Computed values

Calculations on a Te-for-O substitution in cubic indium(III) oxide (μ_tot(q = +3) = 1 μB, μ_tot(q = +2) = 0 μB, q = +2 in a metastable atomic configuration) with DD-r2SCAN (remark: it has rearranged away from the named sites; one charge is never the lowest (negative U); the host also self-traps holes; from an extrapolated curve; such barriers missed their lab check, and real ones can be far lower) yield a classical activation energy for hole capture at charge +2, from the CC diagram of 0.36 eV.
With DD-r2SCAN, we obtain for interstitial W in m-hafnia (μ_tot(q = +4) = 0 μB, μ_tot(q = +3) = 1 μB) (remark: the spin is unsure; a lower electronic state was found; an unsure charge correction; such barriers missed their lab check, and real ones can be far lower) a classical electron-capture energy barrier from the crossing of the configuration-coordinate curves, initial charge +4 of 2.36 eV and an electron capture barrier from Marcus theory (initial charge state +4) of 1.95 eV.
Calculations on Ta on Al's site in alpha-Al2O3 (R-3c) (net spin 2 μB at charge 0 and 3 μB at charge -1) with DD-r2SCAN (remark: such barriers missed their lab check, and real ones can be far lower) yield a classical electron-capture energy barrier from the crossing of the configuration-coordinate curves, initial charge 0 of 0.36 eV and an electron capture barrier from Marcus theory (initial charge state 0) of 0.32 eV.
Calculations on a defect pair of interstitial O and interstitial H in 4H-silicon carbide (μ_tot(q = 0) = 1 μB, μ_tot(q = -1) = 0 μB, q = -1 in a metastable atomic configuration) with DD-r2SCAN (remark: one charge is never the lowest (negative U); such barriers missed their lab check, and real ones can be far lower) yield a classical electron-capture energy barrier from the crossing of the configuration-coordinate curves, initial charge 0 of 0.07 eV and an electron capture barrier from Marcus theory (initial charge state 0) of 0.07 eV.
With HSE06, we obtain for a defect pair of a Zn-for-Ga substitution and a Fe-for-Ga substitution in wurtzite gallium nitride (μ_tot(q = 0) = 4 μB, μ_tot(q = -1) = 5 μB, q = 0 in a metastable atomic configuration) (remark: such barriers missed their lab check, and real ones can be far lower) a classical electron-capture energy barrier from the crossing of the configuration-coordinate curves, initial charge 0 of 1.69 eV and a Marcus barrier for hole capture in charge state -1 of 0.03 eV.
Calculations on a defect pair of a missing As atom and Ga on the As site in zinc-blende gallium arsenide (μ_tot(q = 0) = 1 μB, μ_tot(q = -1) = 0 μB, q = -1 in a metastable atomic configuration) with r2SCAN (remark: such barriers missed their lab check, and real ones can be far lower) yield a classical electron-capture energy barrier from the crossing of the configuration-coordinate curves, initial charge 0 of 0.21 eV, an electron capture barrier from Marcus theory (initial charge state 0) of 0.23 eV and a Marcus barrier for hole capture in charge state -1 of 0.07 eV.
With HISS, we obtain for a defect pair of a substitutional Te atom and a substitutional Pt atom in diamond cubic silicon (μ_tot(q = +1) = 1 μB, μ_tot(q = 0) = 0 μB) (remark: the spin is unsure; from an extrapolated curve; such barriers missed their lab check, and real ones can be far lower) a classical activation energy for hole capture at charge 0, from the CC diagram of 0.48 eV.
Calculations on a Cu-for-Ti substitution in anatase titanium dioxide (μ_tot(q = -1) = 2 μB, μ_tot(q = -2) = 1 μB) with DD-r2SCAN (remark: the carrier changes its orbital on the way; the host also self-traps holes; from an extrapolated curve; such barriers missed their lab check, and real ones can be far lower) yield a classical activation energy for hole capture at charge -2, from the CC diagram of 0.23 eV.
Calculations on a vacancy of O next to a vacancy of O in HfZrO4 (Pc) (on the O site with 2 Hf + 1 Zr neighbours at a mean 2.11 Å and the O site with 2 Hf + 2 Zr neighbours at a mean 2.19 Å, net spin 1 μB at charge +3 and 0 μB at charge +2, in a metastable form at charge +3) with DD-r2SCAN (remark: one charge is never the lowest (negative U); the pair isn't bound at some charges; from an extrapolated curve; such barriers missed their lab check, and real ones can be far lower) yield a classical electron-capture energy barrier from the crossing of the configuration-coordinate curves, initial charge +3 of 0.57 eV.
With r2SCAN, we obtain for a defect pair of interstitial Li and a S-for-O substitution in α-quartz silica (P3221, trigonal) (μ_tot(q = 0) = 1 μB, μ_tot(q = -1) = 0 μB) (remark: one charge is never the lowest (negative U); such barriers missed their lab check, and real ones can be far lower) a classical electron-capture energy barrier from the crossing of the configuration-coordinate curves, initial charge 0 of 0.01 eV and an electron capture barrier from Marcus theory (initial charge state 0) of 0.00 eV.
With r2SCAN, we obtain for a defect pair of interstitial H and a Ti-for-Ga substitution in monoclinic gallium(III) oxide (Ga site with 6 O ligands, mean bond length 2.00 Å, net spin moment 0 μB when the charge is +2 and 1 μB when it is +1, metastable geometry at charge +1) (remark: the pair isn't bound at some charges; the host also self-traps holes; such barriers missed their lab check, and real ones can be far lower) a classical activation energy for hole capture at charge +1, from the CC diagram of 0.81 eV.
Calculations on a vacancy of Al next to a vacancy of N in wurtzite AlN (P63mc) (net spin 0 μB at charge 0 and 1 μB at charge -1) with DD-r2SCAN (remark: a lower electronic state was found; such barriers missed their lab check, and real ones can be far lower) yield a classical electron-capture energy barrier from the crossing of the configuration-coordinate curves, initial charge 0 of 1.60 eV and an electron capture barrier from Marcus theory (initial charge state 0) of 1.03 eV.
Calculations on a Mn-for-Sn substitution in tetragonal rutile tin dioxide (μ_tot(q = 0) = 3 μB, μ_tot(q = -1) = 4 μB) with r2SCAN (remark: one charge would lose its carrier to a band; such barriers missed their lab check, and real ones can be far lower) yield a classical electron-capture energy barrier from the crossing of the configuration-coordinate curves, initial charge 0 of 0.46 eV and a classical activation energy for hole capture at charge -1, from the CC diagram of 0.41 eV.
Calculations on a C-for-O substitution in baddeleyite (zirconium dioxide) (O site with 3 Zr ligands, mean bond length 2.09 Å, net spin moment 2 μB when the charge is +2 and 1 μB when it is +1, metastable geometry at charge +1) with HSE06 (remark: one charge is never the lowest (negative U); the spin is unsure; the host also self-traps holes; such barriers missed their lab check, and real ones can be far lower) yield a classical activation energy for hole capture at charge +1, from the CC diagram of 0.95 eV and a Marcus barrier for hole capture in charge state +1 of 0.94 eV.